Simulation summary

* AgZnF3 [Pm-3m]: HSE06 magnetic moment per atom 0.00 μB/atom
* RbBiMgMnO6 [P312]: r2SCAN+rVV10 magnetic moment per atom 0.00 μB/atom
* Co₃F₈ [Cmmm, #65]: r2SCAN magnetic moment per atom 0.00 μB/atom
* V₂IrSi [Ama2, #40]: r2SCAN magnetic moment per atom 0.00 μB/atom